Simulation summary

CH3CHO/Mo(110) by RPBE//rev-vdW-DF2 (remark: the same calculation in rev-vdW-DF2 missed its lab check on binding energies) → adsorption free energy in the harmonic approximation at 200 °C and 10 Pa 0.19 eV, adsorption free energy in the harmonic approximation at 300 °C and 10 Pa 0.46 eV, adsorption free energy in the harmonic approximation at 400 °C and 10 Pa 0.73 eV
RuF5/Ru(0001) by RPBE//rev-vdW-DF2 (remark: the same calculation in rev-vdW-DF2 missed its lab check on binding energies) → adsorption free energy in the harmonic approximation at 200 °C and 10 Pa -1.39 eV, adsorption free energy in the harmonic approximation at 300 °C and 10 Pa -1.10 eV, adsorption free energy in the harmonic approximation at 400 °C and 10 Pa -0.82 eV
CO adsorbed on Si-terminated tetragonal MoSi2(112) by optB88-vdW//rev-vdW-DF2 (remark: the same calculation in rev-vdW-DF2 missed its lab check on binding energies) → adsorption free energy in the harmonic approximation at 200 °C and 10 Pa 0.44 eV, adsorption free energy in the harmonic approximation at 300 °C and 10 Pa 0.67 eV, adsorption free energy in the harmonic approximation at 400 °C and 10 Pa 0.90 eV